Computed values

With a collision-limit estimate on PBE0-D3(BJ), we obtain for the gas-phase reaction GaMe(NH2)2 → GaMe(NH2) + NH2 (remark: not checked against measurements; a structure keeps a stray imaginary mode) an upper bound on log10(k∞/s⁻¹) at 200 °C of -22.6, an upper bound on log10(k∞/s⁻¹) at 300 °C of -15.6 and an upper bound on log10(k∞/s⁻¹) at 400 °C of -10.6. Calculations on the gas-phase reaction SiCl3(NiPr2) → SiCl3 + NiPr2 with a collision-limit estimate on ωB97M(2)//PBE0-D3(BJ) (remark: not checked against measurements) yield an upper bound on log10(k∞/s⁻¹) at 200 °C of -24.6, an upper bound on log10(k∞/s⁻¹) at 300 °C of -16.7 and an upper bound on log10(k∞/s⁻¹) at 400 °C of -11.2. Calculations on the gas-phase reaction LaCl3(py) → LaCl3 + pyridine (py: pyridine) with a collision-limit estimate on PBE0-D3(BJ) (remark: not checked against measurements) yield an upper bound on log10(k∞/s⁻¹) at 200 °C of 3.8, an upper bound on log10(k∞/s⁻¹) at 300 °C of 6.4 and an upper bound on log10(k∞/s⁻¹) at 400 °C of 8.1. Calculations on the gas-phase reaction GeHEt3 → GeEt3 + H with a collision-limit estimate on r2SCAN-D4//PBE0-D3(BJ) (remark: not checked against measurements) yield an upper bound on log10(k∞/s⁻¹) at 200 °C of -21.2, an upper bound on log10(k∞/s⁻¹) at 300 °C of -14.5 and an upper bound on log10(k∞/s⁻¹) at 400 °C of -9.8. Calculations on the gas-phase reaction SiMe3(NC4H8) → SiMe3 + NC4H8 (NC4H8: pyrrolidino) with a collision-limit estimate on PBE0-D3(BJ) (remark: not checked against measurements) yield an upper bound on log10(k∞/s⁻¹) at 200 °C of -21.1, an upper bound on log10(k∞/s⁻¹) at 300 °C of -14.0 and an upper bound on log10(k∞/s⁻¹) at 400 °C of -9.0. Calculations on the gas-phase reaction [BH2(NEt2)]2 → 2 BH2(NEt2) with a collision-limit estimate on ωB97M(2)//PBE0-D3(BJ) (remark: not checked against measurements; at the collision or kT/h limit) yield an upper bound on log10(k∞/s⁻¹) at 300 °C of 13.1. Calculations on the gas-phase reaction Fe(CO)4(PF3) → Fe(CO)3(PF3) + CO with a collision-limit estimate on r2SCAN-D4//PBE0-D3(BJ) (remark: not checked against measurements) yield an upper bound on log10(k∞/s⁻¹) at 200 °C of -1.5, an upper bound on log10(k∞/s⁻¹) at 300 °C of 2.1 and an upper bound on log10(k∞/s⁻¹) at 400 °C of 4.6. With a collision-limit estimate on CCSD(T)//PBE0-D3(BJ), we obtain for the gas-phase reaction MoO2(NEt2)2 → MoO2(NEt2) + NEt2 (remark: not checked against measurements) an upper bound on log10(k∞/s⁻¹) at 200 °C of -15.7, an upper bound on log10(k∞/s⁻¹) at 300 °C of -9.3 and an upper bound on log10(k∞/s⁻¹) at 400 °C of -4.9. Calculations on the gas-phase reaction Y(OiPr)3 → Y(OiPr)2 + OiPr with a collision-limit estimate on ωB97M-V//PBE0-D3(BJ) (remark: not checked against measurements) yield an upper bound on log10(k∞/s⁻¹) at 200 °C of -33.1, an upper bound on log10(k∞/s⁻¹) at 300 °C of -24.1 and an upper bound on log10(k∞/s⁻¹) at 400 °C of -17.7. Calculations on the gas-phase reaction B(SiH3)Cl2 → B(SiH3)Cl + Cl with a collision-limit estimate on ωB97M(2)//PBE0-D3(BJ) (remark: not checked against measurements) yield an upper bound on log10(k∞/s⁻¹) at 200 °C of -38.1, an upper bound on log10(k∞/s⁻¹) at 300 °C of -28.5 and an upper bound on log10(k∞/s⁻¹) at 400 °C of -21.9. Calculations on the gas-phase reaction TiCl4(SMe2) → TiCl4 + Me2S with a collision-limit estimate on r2SCAN-D4//PBE0-D3(BJ) (remark: not checked against measurements) yield an upper bound on log10(k∞/s⁻¹) at 200 °C of 12.4. Calculations on the gas-phase reaction SnF3(OH) → SnF2(OH) + F with a collision-limit estimate on ωB97M-V//PBE0-D3(BJ) (remark: not checked against measurements) yield an upper bound on log10(k∞/s⁻¹) at 200 °C of -32.3, an upper bound on log10(k∞/s⁻¹) at 300 °C of -23.6 and an upper bound on log10(k∞/s⁻¹) at 400 °C of -17.5. With a collision-limit estimate on ωB97M-V//PBE0-D3(BJ), we obtain for the gas-phase reaction BBr3(NCMe) → BBr3 + MeCN (NCMe: acetonitrile) (remark: not checked against measurements; at the collision or kT/h limit) an upper bound on log10(k∞/s⁻¹) at 200 °C of 13.0 and an upper bound on log10(k∞/s⁻¹) at 300 °C of 13.1. With a collision-limit estimate on PBE0-D3(BJ), we obtain for the gas-phase reaction SnCl3(OSiH3) → SnCl3 + OSiH3 (remark: not checked against measurements) an upper bound on log10(k∞/s⁻¹) at 200 °C of -20.3, an upper bound on log10(k∞/s⁻¹) at 300 °C of -13.5 and an upper bound on log10(k∞/s⁻¹) at 400 °C of -8.7. Calculations on the gas-phase reaction FeBr → Fe + Br with a collision-limit estimate on r2SCAN-D4//PBE0-D3(BJ) (remark: not checked against measurements; a ground state's spin is unsure) yield an upper bound on log10(k∞/s⁻¹) at 200 °C of -19.9, an upper bound on log10(k∞/s⁻¹) at 300 °C of -13.8 and an upper bound on log10(k∞/s⁻¹) at 400 °C of -9.6. With a collision-limit estimate on PBE0-D3(BJ), we obtain for the gas-phase reaction ReCp(CO)2(SMe2) → ReCp(CO)2 + Me2S (remark: not checked against measurements) an upper bound on log10(k∞/s⁻¹) at 200 °C of -4.2, an upper bound on log10(k∞/s⁻¹) at 300 °C of -0.2 and an upper bound on log10(k∞/s⁻¹) at 400 °C of 2.6. Calculations on the gas-phase reaction [HfH4]2 → 2 HfH4 with a collision-limit estimate on r2SCAN-D4//PBE0-D3(BJ) (remark: not checked against measurements) yield an upper bound on log10(k∞/s⁻¹) at 200 °C of -2.7, an upper bound on log10(k∞/s⁻¹) at 300 °C of 0.5 and an upper bound on log10(k∞/s⁻¹) at 400 °C of 2.8. Calculations on the gas-phase reaction Sr(NH2)2 → Sr(NH2) + NH2 with a collision-limit estimate on ωB97M(2)//PBE0-D3(BJ) (remark: not checked against measurements) yield an upper bound on log10(k∞/s⁻¹) at 200 °C of -16.0, an upper bound on log10(k∞/s⁻¹) at 300 °C of -10.3 and an upper bound on log10(k∞/s⁻¹) at 400 °C of -6.3. With a collision-limit estimate on ωB97M(2)//PBE0-D3(BJ), we obtain for the gas-phase reaction Bi(OiPr)3 → Bi(OiPr)2 + OiPr (remark: not checked against measurements) an upper bound on log10(k∞/s⁻¹) at 200 °C of -11.1, an upper bound on log10(k∞/s⁻¹) at 300 °C of -5.6 and an upper bound on log10(k∞/s⁻¹) at 400 °C of -1.6. Calculations on the gas-phase reaction P(NMe2)2 → P(NMe2) + NMe2 with a collision-limit estimate on CCSD(T)//PBE0-D3(BJ) (remark: not checked against measurements) yield an upper bound on log10(k∞/s⁻¹) at 200 °C of -10.3, an upper bound on log10(k∞/s⁻¹) at 300 °C of -5.3 and an upper bound on log10(k∞/s⁻¹) at 400 °C of -1.8. Calculations on the gas-phase reaction ZrCl4(OH2) → ZrCl4 + H2O with a collision-limit estimate on ωB97M(2)//PBE0-D3(BJ) (remark: not checked against measurements) yield an upper bound on log10(k∞/s⁻¹) at 200 °C of 9.5, an upper bound on log10(k∞/s⁻¹) at 300 °C of 10.6 and an upper bound on log10(k∞/s⁻¹) at 400 °C of 11.4. Calculations on the gas-phase reaction Ru(hfac)2(CO)2 → Ru(hfac)(CO)2 + hfac (hfac: hexafluoroacetylacetonato) with a collision-limit estimate on ωB97M(2)//PBE0-D3(BJ) (remark: not checked against measurements) yield an upper bound on log10(k∞/s⁻¹) at 200 °C of -17.7, an upper bound on log10(k∞/s⁻¹) at 300 °C of -10.7 and an upper bound on log10(k∞/s⁻¹) at 400 °C of -5.8. With a collision-limit estimate on ωB97M-V//PBE0-D3(BJ), we obtain for the gas-phase reaction Sn(MeCp)2 → Sn(MeCp) + MeCp (remark: not checked against measurements) an upper bound on log10(k∞/s⁻¹) at 200 °C of -7.7, an upper bound on log10(k∞/s⁻¹) at 300 °C of -2.7 and an upper bound on log10(k∞/s⁻¹) at 400 °C of 0.7. Calculations on the gas-phase reaction ZnCl(SMe) → ZnCl + SMe with a collision-limit estimate on PBE0-D3(BJ) (remark: not checked against measurements) yield an upper bound on log10(k∞/s⁻¹) at 200 °C of -16.6, an upper bound on log10(k∞/s⁻¹) at 300 °C of -10.6 and an upper bound on log10(k∞/s⁻¹) at 400 °C of -6.4. With a collision-limit estimate on ωB97M-V//PBE0-D3(BJ), we obtain for the gas-phase reaction [ZnMeF]2 → 2 ZnMeF (remark: not checked against measurements) an upper bound on log10(k∞/s⁻¹) at 200 °C of 3.5, an upper bound on log10(k∞/s⁻¹) at 300 °C of 5.8 and an upper bound on log10(k∞/s⁻¹) at 400 °C of 7.3. Calculations on the gas-phase reaction PbEt3 → PbEt2 + Et with a collision-limit estimate on ωB97M-V//PBE0-D3(BJ) (remark: not checked against measurements) yield an upper bound on log10(k∞/s⁻¹) at 200 °C of 9.3, an upper bound on log10(k∞/s⁻¹) at 300 °C of 11.0 and an upper bound on log10(k∞/s⁻¹) at 400 °C of 12.3. With a collision-limit estimate on ωB97M(2)//PBE0-D3(BJ), we obtain for the gas-phase reaction BH2(NHtBu) → BH2 + NHtBu (remark: not checked against measurements) an upper bound on log10(k∞/s⁻¹) at 200 °C of -44.3, an upper bound on log10(k∞/s⁻¹) at 300 °C of -33.1 and an upper bound on log10(k∞/s⁻¹) at 400 °C of -25.3. Calculations on the gas-phase reaction BH3(PH3) → BH3 + PH3 with a collision-limit estimate on ωB97M(2)//PBE0-D3(BJ) (remark: not checked against measurements) yield an upper bound on log10(k∞/s⁻¹) at 200 °C of 6.9, an upper bound on log10(k∞/s⁻¹) at 300 °C of 8.6 and an upper bound on log10(k∞/s⁻¹) at 400 °C of 9.9. With a collision-limit estimate on PBE0-D3(BJ), we obtain for the gas-phase reaction AlCl2(hmds) → AlCl2 + hmds (hmds: bis(trimethylsilyl)amido) (remark: not checked against measurements) an upper bound on log10(k∞/s⁻¹) at 200 °C of -29.7, an upper bound on log10(k∞/s⁻¹) at 300 °C of -20.9 and an upper bound on log10(k∞/s⁻¹) at 400 °C of -14.7. With a collision-limit estimate on r2SCAN-D4//PBE0-D3(BJ), we obtain for the gas-phase reaction ScCl3(thf) → ScCl3 + THF (thf: tetrahydrofuran) (remark: not checked against measurements) an upper bound on log10(k∞/s⁻¹) at 200 °C of 0.7, an upper bound on log10(k∞/s⁻¹) at 300 °C of 3.7 and an upper bound on log10(k∞/s⁻¹) at 400 °C of 5.8. Calculations on the gas-phase reaction AlHI2 → AlI2 + H with a collision-limit estimate on ωB97M-V//PBE0-D3(BJ) (remark: not checked against measurements) yield an upper bound on log10(k∞/s⁻¹) at 200 °C of -20.7, an upper bound on log10(k∞/s⁻¹) at 300 °C of -14.2 and an upper bound on log10(k∞/s⁻¹) at 400 °C of -9.6. Calculations on the gas-phase reaction WCl5(NHMe2) → WCl5 + HNMe2 with a collision-limit estimate on r2SCAN-D4//PBE0-D3(BJ) (remark: not checked against measurements; spin-orbit coupling is treated only roughly) yield an upper bound on log10(k∞/s⁻¹) at 200 °C of 5.3, an upper bound on log10(k∞/s⁻¹) at 300 °C of 7.5 and an upper bound on log10(k∞/s⁻¹) at 400 °C of 9.1.